At the DFT (r2SCAN) level, a-InAsSe (atomic ratio In:As:Se = 9:15:76) shows a static dielectric constant of 11.872.
According to r²SCAN+U+rVV10, ZnMn3O10 (P-1, #2) has an electron DOS mass mde of 16 m_0, a Nc at 300 K of 1.6e+21 cm⁻³, a splitting between the lowest CB and the next like-spin CB of 0.15 eV, a hole DOS mass mdh of 20 m_0, a valence-band effective DOS at 300 K of 2.3e+21 cm⁻³ and an energy offset ΔE to the next same-spin valence band of 0.01 eV.
At the DFT (r2SCAN) level, the 193Ir Mössbauer spectrum of MnIrCuGa (F-43m, #216) shows a QS(Ir) of -0.36 mm/s, a main component Vzz of the EFG tensor at Ir of -2.35 ×10²¹ V/m² and an asymmetry parameter η of the Ir EFG tensor of 0.00.
According to DFT (r2SCAN), La2HfPt4Ge3 (P-4m2, #115) has a magnitude of the Hf quadrupole coupling constant of 1064 MHz and a highest-frequency Hf NQR line of 228 MHz.
At the DFT (r2SCAN) level, Ca2LaPt (Cmcm, #63) shows a main component Vzz of the EFG tensor at La of 3.98 ×10²¹ V/m².
According to DFT (r2SCAN), Cu4Au4Zn (I4/mmm, #139) has a main component Vzz of the EFG tensor at Au of 2.71 ×10²¹ V/m² and an asymmetry parameter η of the Au EFG tensor of 0.70.
According to r²SCAN with HSE06 band edges, antisite barium on the palladium sublattice in BaPdTeO6 (P312, #149) (in equilibrium with the phases into which the crystal would decompose) (remark: further charges may be stable) has an E_form at the VBM (q = -1) of 6.53 eV and an E_form at the VBM (q = -2) of 8.21 eV.
According to r²SCAN + SOC, n-type conduction in AsTe (P-3m1, #164) (remark: The undoped crystal's own electrons and holes change the coefficient by 10 μV/K or more up to 10²⁰ per cm³ at 300 K, up to 10²⁰ at 600 K and up to 10²⁰ at 900 K, and the second set's often at heavier doping and lower temperature too. Those values hang on the overlap, and on giving electrons and holes the same relaxation time. r2SCAN can close a real gap) has a largest ratio of power factor to scattering time at 300 K of 16 ×10¹⁰ W/(m K² s), a largest ratio of power factor to scattering time at 600 K of 45 ×10¹⁰ W/(m K² s) and a largest ratio of power factor to scattering time at 900 K of 76 ×10¹⁰ W/(m K² s).
According to r²SCAN+rVV10, Ba2AgSi (R3m, #160) has an E_hull of 67 meV/atom, a cohesive energy Ec of 3.46 eV atom⁻¹, a N(EF) of 0.19 per eV per atom, a Sommerfeld parameter γ from the bare DOS at EF of 1.80 mJ/(mol K²) and a density of 4.31 g/cm3.
According to r²SCAN + SOC, CoPt2 (P-3m1, #164) has a Pt orbital moment for magnetization along the c axis of 0.029 μ_B, an orbital moment per Co atom (M ∥ a) of 0.040 μ_B and an orbital moment per Pt atom (M ∥ a) of 0.062 μ_B.
According to DFT (r2SCAN), CaIrInGa (C2/m, #12) has a magnitude of the Ir quadrupole coupling constant of 181 MHz and a highest-frequency Ir NQR line of 99.1 MHz.
According to r²SCAN + SOC, MgFeCo (Imma) has a magnetic anisotropy constant K of 0.40 MJ/m³, a magnetocrystalline energy of 0.052 meV per magnetic atom, a μ₀H_a of 0.87 T, a magnetic hardness parameter κ of 0.61 and a theoretical maximum energy product of 269 kJ/m³.
According to r²SCAN with HSE06 band edges, Mn on Zr's site in ZrO2 (P42/nmc) has an emission FWHM at 300 K for hole capture in charge state -2 of 0.66 eV.
At the DFT (r2SCAN) level, GaAlP2 (P-4m2) shows an rms thermal displacement of Ga atoms parallel to c at 298 K of 0.084 Å, a u_rms of Ga perpendicular to c at 298 K of 0.083 Å, an rms thermal displacement of Al atoms parallel to c at 298 K of 0.082 Å, a u_rms of Al perpendicular to c at 298 K of 0.083 Å, an rms thermal displacement of P atoms parallel to c at 298 K of 0.078 Å and a u_rms of P perpendicular to c at 298 K of 0.078 Å.
At the DFT (r2SCAN) level, Sr2Ag4AuGa3 (P-4m2) shows a magnitude of the Au quadrupole coupling constant of 88.4 MHz and a highest-frequency Au NQR line of 44.2 MHz.
At the r²SCAN + SOC level, LaMnNi3Al (P-6m2, #187) shows a La orbital moment for magnetization along the c axis of -0.015 μ_B, a Mn orbital moment for magnetization along the c axis of 0.000 μ_B, an Al orbital moment for magnetization along the c axis of -0.004 μ_B, an orbital moment per La atom (M ∥ a) of -0.007 μ_B and an orbital moment per Mn atom (M ∥ a) of 0.011 μ_B.
According to DFT (r2SCAN), KBePO4 (Pna2_1, #33) (at 300 K) has a lattice thermal conductivity κL of 1.8 W m⁻¹ K⁻¹, a κL (isotopically pure) of 1.8 W m⁻¹ K⁻¹, a polycrystalline lattice thermal conductivity (100 nm grain size) of 1.6 W m⁻¹ K⁻¹, a thermal diffusivity α (lattice only) of 0.84 mm²/s and a heat-capacity-weighted anharmonic phonon linewidth as a percentage of frequency of 3.4.
According to r²SCAN + SOC, GdLuCu2O2S2 (P4mm, #99) has a magnetic anisotropy constant K of 0.14 MJ/m³ and a magnetocrystalline energy of 0.11 meV per magnetic atom.
At the r²SCAN+U level, TiNbO4 (I-4m2, #119) shows a main component Vzz of the EFG tensor at Ti of 7.93 ×10²¹ V/m², an asymmetry parameter η of the Ti EFG tensor of 0.00, a magnitude of the Ti quadrupole coupling constant of 47.4 MHz, a highest-frequency Ti NQR line of 10.2 MHz, a main component Vzz of the EFG tensor at Nb of -4.21 ×10²¹ V/m² and an asymmetry parameter η of the Nb EFG tensor of 0.00.
According to DFT (r2SCAN), the 197Au Mössbauer spectrum of Ca2Mg3Au2 (C2/m, #12) has a QS(Au) of 1.08 mm/s, a main component Vzz of the EFG tensor at Au of 9.69 ×10²¹ V/m² and an asymmetry parameter η of the Au EFG tensor of 0.55.
According to r²SCAN with HSE06 band edges, substitutional niobium on the zirconium site in Ca2Zr3O8 (C2/m, #12) (site 4h at 0 0.26 0.5, in the growth that favours it most) has a defect formation enthalpy with the Fermi energy at midgap of -1.18 eV.
According to r²SCAN + SOC, Ti5FeCo4 (P4/mmm, #123) has a Fe orbital moment for magnetization along the c axis of 0.024 μ_B and an orbital moment per Fe atom (M ∥ a) of 0.023 μ_B.
At the DFT (r2SCAN) level, the 193Ir Mössbauer spectrum of Sr2IrPdIn4 (Amm2, #38) shows a QS(Ir) of 2.52 mm/s, a main component Vzz of the EFG tensor at Ir of 16.2 ×10²¹ V/m² and an asymmetry parameter η of the Ir EFG tensor of 0.23.
At the r²SCAN with HSE06 band edges level, interstitial K in bixbyite In2O3 (Ia-3) (in the growth that favours it most) shows an E_form at the VBM (q = +1) of 1.14 eV and an E_form at the VBM (q = 0) of 3.71 eV.